Crystal; Case; Functional; Remark; Result
aqueous cleavage of the Si-O bond of Si(CH3)(OH)2-OSiH3 (a cluster model of a low-k organosilicate) by water (helped by NH4⁺); 3 extra explicit H2O, [etchant] = 1 M, associative alternative to the lowest pathway found; ωB97M-V/C-PCM//B3LYP-D4; this method missed its lab check; effective activation Gibbs energy at 25 °C (maximum rise above the lowest preceding minimum, reactants included) 132.2 kJ/mol
aqueous-phase reaction of H3PO4 with the cyclic silicon nitride cluster Si(OH)2NH(SiH2NH)2 that breaks the Si–N bond of Si(OH)2-NH; 3 additional explicit water molecules, 1 M etchant, associative mechanism; LC-ωPBE-D3(BJ)/SMD//B3LYP-D4; "this method missed its lab check; ωB97M-V's Si-N barriers are far below those from measured etch rates"; "effective activation Gibbs energy at 25 °C (maximum rise above the lowest preceding minimum, reactants included) 28.1 kJ/mol; log10(k_Eyring/s⁻¹) per bond at 25 °C with 1 mol/L etchant 7.9"
cleavage of the Ge–Si bond by aqueous F⁻ in the Ge(SiH3)2F-SiH3 cluster model of SiGe; 3 extra explicit H2O, [etchant] = 1 M, associative alternative to the lowest pathway found; LC-ωPBE-D3(BJ)/SMD//B3LYP-D4; "this method missed its lab check; rough, as a constrained structure stands in for a saddle; ωB97M-V's barriers for Ge and SiGe are far above those from measured etch rates"; effective activation Gibbs energy at 25 °C (maximum rise above the lowest preceding minimum, reactants included) 165.8 kJ/mol
aqueous cleavage of the Si-N bond of Si(NH2)3-NHSiH3 (a cluster model of silicon nitride) by H2O2 (keeping its O-O bond); 3 extra explicit H2O, [etchant] = 1 M, associative alternative to the lowest pathway found; ωB97M-V/SMD//B3LYP-D4; "this method missed its lab check; ωB97M-V's Si-N barriers are far below those from measured etch rates"; effective activation Gibbs energy at 25 °C (maximum rise above the lowest preceding minimum, reactants included) 54.5 kJ/mol
aqueous GaCl2(H2O)-AsH2 + H3PO4 reaction (Ga–As cleavage, GaAs cluster model); alternative path (not the lowest found) with the incoming ligand adding to the metal first, 3 extra explicit waters, 1 M etchant; r2SCAN-D4/SMD//B3LYP-D4; "this method missed its lab check; the metal has fewer neighbors than in many solids, so may react far more easily than its film; the metal may hold too few waters; ωB97M-V's barriers on metals are below measured ones"; effective activation Gibbs energy at 25 °C (maximum rise above the lowest preceding minimum, reactants included) 46.2 kJ/mol
Si–N bond cleavage by F⁻ in the silicon nitride cluster model Si(NHSiH3)F2-NHSiH3 in aqueous solution; 3 additional explicit water molecules, 1 M etchant, associative mechanism; ωB97M-V/SMD//B3LYP-D4; "this method missed its lab check; ωB97M-V's Si-N barriers are far below those from measured etch rates"; "ΔG‡(25 °C, largest rise from reactants or any earlier minimum, incl. off-path) 63.3 kJ/mol; log10(k_Eyring/s⁻¹) per bond at 25 °C with 1 mol/L etchant 1.7; base-10 logarithm of the second-order rate constant per bond in L/(mol·s) from the Eyring equation at 25 °C and infinite dilution 3.9"
Ge–Ge oxidation in Ge(GeH3)(OH)2–GeH3 (Ge cluster model) by ClO⁻(aq); microsolvated by 3 additional H2O, c(etchant) = 1 mol/L, oxidation in multiple steps; ωB97M-V/C-PCM//B3LYP-D4; "this method missed its lab check; ωB97M-V's barriers for Ge and SiGe are far above those from measured etch rates"; "effective activation Gibbs energy at 25 °C (maximum rise above the lowest preceding minimum, reactants included) 71.7 kJ/mol; log10(k_Eyring/s⁻¹) per bond at 25 °C with 1 mol/L etchant 0.2"
the aqueous cleavage of the Si-N bond of Si(NH2)3-NH2 (a cluster model of silicon nitride) by water (helped by F⁻); 3 further explicit waters, etchant at 1 mol/L, associative path; ωB97M-V/C-PCM//B3LYP-D4; "this method missed its lab check; ωB97M-V's Si-N barriers are far below those from measured etch rates"; "effective activation Gibbs energy at 25 °C (maximum rise above the lowest preceding minimum, reactants included) 102.6 kJ/mol; log10(k_Eyring/s⁻¹) per bond at 25 °C with 1 mol/L etchant -5.2"
Si–N bond cleavage in Si(CH3)(NH2)2-NHSiH3 (a cluster model of SiCN) by HF2⁻ in aqueous solution; 3 extra explicit H2O, [etchant] = 1 M, associative alternative to the lowest pathway found; LC-ωPBE-D3(BJ)/SMD//B3LYP-D4; "this method missed its lab check; ωB97M-V's Si-N barriers are far below those from measured etch rates"; effective activation Gibbs energy at 25 °C (maximum rise above the lowest preceding minimum, reactants included) 74.1 kJ/mol
Ge–N bond cleavage in Ge(OH)3-NHGe(OH)3 (a cluster model of an oxidized germanium nitride surface) by HF2⁻ in aqueous solution; 3 additional explicit water molecules, 1 M etchant, associative mechanism; LC-ωPBE-D3(BJ)/SMD//B3LYP-D4; this method missed its lab check; "effective activation Gibbs energy at 25 °C (maximum rise above the lowest preceding minimum, reactants included) 30.7 kJ/mol; log10(k_Eyring/s⁻¹) per bond at 25 °C with 1 mol/L etchant 7.4"
the aqueous cleavage of the Si-O bond of Si(OSiH3)2(CH3)-OSiH3 (a cluster model of a low-k organosilicate) by acetic acid; 3 further explicit waters, etchant at 1 mol/L, direct path with no adduct; PBE0-D3(BJ)/SMD//B3LYP-D4; this method missed its lab check; "effective activation Gibbs energy at 25 °C (maximum rise above the lowest preceding minimum, reactants included) 94.6 kJ/mol; log10(k_Eyring/s⁻¹) per bond at 25 °C with 1 mol/L etchant -3.8"
breaking of the boron–oxygen bond of B(OH)2–OSi(OH)3, a molecular model of borosilicate glass, by solvent water with the aid of NH3; 3 additional explicit water molecules, 1 M etchant, associative mechanism; PBE0-D3(BJ)/SMD//B3LYP-D4; this method missed its lab check; "effective activation Gibbs energy at 25 °C (maximum rise above the lowest preceding minimum, reactants included) 38.7 kJ/mol; log10(k_Eyring/s⁻¹) per bond at 25 °C with 1 mol/L etchant 6.0"
aqueous Si-Si bond oxidation reaction SiH2(OH)-SiH3 + H2O2 (cluster model of silicon); microsolvated by 3 additional H2O, c(etchant) = 1 mol/L, oxidation in multiple steps; r2SCAN-D4/SMD//B3LYP-D4; this method missed its lab check; "effective activation Gibbs energy at 25 °C (maximum rise above the lowest preceding minimum, reactants included) 58.1 kJ/mol; log10(k_Eyring/s⁻¹) per bond at 25 °C with 1 mol/L etchant 2.6"
oxidation in water of the germanium–hydrogen bond of GeH(GeH3)2-H, a cluster representing germanium, by H2O2; one-step oxidation, [etchant] = 1 M, 3 extra explicit H2O; PBE0-D3(BJ)/SMD//B3LYP-D4; "this method missed its lab check; B3LYP-D4 and ωB97M-V disagree, so the saddle may be misplaced; ωB97M-V's barriers for Ge and SiGe are far above those from measured etch rates"; "effective activation Gibbs energy at 25 °C (maximum rise above the lowest preceding minimum, reactants included) 123.5 kJ/mol; log10(k_Eyring/s⁻¹) per bond at 25 °C with 1 mol/L etchant -8.9"
the aqueous cleavage of the Zn-O bond of Zn(OH)(H2O)2-OIn(OH)2(H2O) (a cluster model of an oxide of In, Ga, Zn or Sn, such as IGZO or ITO) by HCl; 3 further explicit waters, etchant at 1 mol/L, its parts already together, a path on which the metal first binds the new group; LC-ωPBE-D3(BJ)/SMD//B3LYP-D4; "this method missed its lab check; the metal has fewer neighbors than in many solids, so may react far more easily than its film; the metal may hold too few waters; ωB97M-V's barriers on metals are below measured ones; forms with a further bridge, which can be much lower, were left out"; "effective activation Gibbs energy at 25 °C (maximum rise above the lowest preceding minimum, reactants included) 30.1 kJ/mol; log10 of the pseudo-first-order Eyring rate constant per bond in s⁻¹ at 25 °C and 1 mol/L preassociated etchant 7.5"
aqueous Zr-O scission with H2O2 as the etching species (no O-O cleavage, Zr(OH)2F-OZr(OH)3 cluster for ZrO2); alternative path (not the lowest found) with the incoming ligand adding to the metal first, 3 extra explicit waters, 1 M etchant; r2SCAN-D4/SMD//B3LYP-D4; "this method missed its lab check; rough, as a constrained structure stands in for a saddle; the metal has fewer neighbors than in many solids, so may react far more easily than its film; the metal may hold too few waters; ωB97M-V's barriers on metals are below measured ones; forms with a further bridge, which can be much lower, were left out"; effective activation Gibbs energy at 25 °C (maximum rise above the lowest preceding minimum, reactants included) 93.1 kJ/mol
joint attack of aqueous HF and H3O⁺ on cluster-modeled low-k organosilicate (Si(CH3)(OH)2-OSiH3) with Si-O bond rupture; 3 additional explicit water molecules, 1 M preassociated etchant, associative pathway; ωB97M-V/SMD//B3LYP-D4; this method missed its lab check; "effective activation Gibbs energy at 25 °C (maximum rise above the lowest preceding minimum, reactants included) 62.9 kJ/mol; log10 of the pseudo-first-order Eyring rate constant per bond in s⁻¹ at 25 °C and 1 mol/L preassociated etchant 1.8"
Si–Ge bond-breaking reaction of water with Si(GeH3)(OH)2-GeH3 (a cluster mimicking SiGe) promoted by F⁻(aq); adduct-free direct pathway, 1 M etchant, 3 added explicit waters; LC-ωPBE-D3(BJ)/SMD//B3LYP-D4; "this method missed its lab check; ωB97M-V's barriers for Ge and SiGe are far above those from measured etch rates"; "effective activation Gibbs energy at 25 °C (maximum rise above the lowest preceding minimum, reactants included) 78.7 kJ/mol; log10(k_Eyring/s⁻¹) per bond at 25 °C with 1 mol/L etchant -1.0"
Si(OSiH3)(OH)2–CH3 + HF (aqueous Si–C cleavage, low-k organosilicate cluster model); 3 extra explicit H2O, [etchant] = 1 M, associative alternative to the lowest pathway found; PBE0-D3(BJ)/SMD//B3LYP-D4; this method missed its lab check; effective activation Gibbs energy at 25 °C (maximum rise above the lowest preceding minimum, reactants included) 162.9 kJ/mol
attack by OH⁻(aq) on the SiON model cluster Si(OSiH3)(NH2)2-NHSiH3 with rupture of the Si–N bond; 3 additional explicit water molecules, 1 M etchant, associative mechanism; ωB97M-V/C-PCM//B3LYP-D4; "this method missed its lab check; ωB97M-V's Si-N barriers are far below those from measured etch rates"; "effective activation Gibbs energy at 25 °C (maximum rise above the lowest preceding minimum, reactants included) 62.5 kJ/mol; log10(k_Eyring/s⁻¹) per bond at 25 °C with 1 mol/L etchant 1.8"
aqueous cleavage of the Si-Si bond of SiF-Si under the dimer of a nine-atom cage cut from Si(100) and capped with H (a cluster model of silicon) by HF; 3 extra explicit H2O, [etchant] = 1 M, associative alternative to the lowest pathway found; ωB97M-V/C-PCM//B3LYP-D4; "this method missed its lab check; the vibrations don't confirm a saddle"; effective activation Gibbs energy at 25 °C (maximum rise above the lowest preceding minimum, reactants included) 99.0 kJ/mol
Ge–Ge oxidation in GeH2(GeH3)–GeH3 (Ge cluster model) by HO2⁻(aq); one-step oxidation, [etchant] = 1 M, 3 extra explicit H2O; DLPNO-CCSD(T)/CBS//B3LYP-D4 plus ωB97M-V/SMD solvation; "this method missed its lab check; ωB97M-V's barriers for Ge and SiGe are far above those from measured etch rates"; "effective activation Gibbs energy at 25 °C (maximum rise above the lowest preceding minimum, reactants included) 114.1 kJ/mol; log10(k_Eyring/s⁻¹) per bond at 25 °C with 1 mol/L etchant -7.2"
aqueous Si–H hydrolysis on silicon with HF as promoter (cluster model: SiH(SiH3)2-H); 3 additional explicit water molecules, 1 M etchant, associative mechanism; LC-ωPBE-D3(BJ)/SMD//B3LYP-D4; this method missed its lab check; "effective activation Gibbs energy at 25 °C (maximum rise above the lowest preceding minimum, reactants included) 131.7 kJ/mol; log10(k_Eyring/s⁻¹) per bond at 25 °C with 1 mol/L etchant -10.3"
the aqueous oxidation of the Ge-Si bond of GeF3-SiH3 (a cluster model of SiGe) by H2O2; 3 further explicit waters, etchant at 1 mol/L, an alternative to the lowest path found, multistep oxidation; LC-ωPBE-D3(BJ)/SMD//B3LYP-D4; "this method missed its lab check; rough, as a constrained structure stands in for a saddle; ωB97M-V's barriers for Ge and SiGe are far above those from measured etch rates"; effective activation Gibbs energy at 25 °C (maximum rise above the lowest preceding minimum, reactants included) 91.1 kJ/mol